We ran r²SCAN on the P21/c polymorph of ZrO2 with an overall cation-site Al occupancy of 12.5%, a compensating O-site vacancy fraction of 3.12% and the dopants ordered to fill contiguous cation planes one at a time, perpendicular to the polar polymorph's c axis (stress-free, Zr28Al4O62 cell) (remark: not checked against measurements; the polar phase is strongly distorted; the monoclinic phase is strongly distorted) and found that its energy relative to the polar orthorhombic Pca2_1 phase is -28.7 meV per formula unit.
We ran rev-vdW-DF2 on r2SCAN+rVV10 geometries on CO (one molecule) on free-standing 1H-MoS2 monolayer with a V_MoS6 defect (chemisorbed) (remark: one such state, which may not be the lowest) and found that its size of the largest atomic magnetic moment antiparallel to the main moment, integrated over its PAW sphere is 0.34 Bohr magnetons and its largest magnitude among the atomic moments, PAW sphere is 0.36 Bohr magnetons.